First-principles data

LDA gives ordered Mg0.5Cd0.25Zn0.25O in R-3m (at 10 GPa) a computed band-gap energy of 2.26 eV.

TASK predicts that GaAuTe2 in P1 has a computed band-gap energy of 0.83 eV.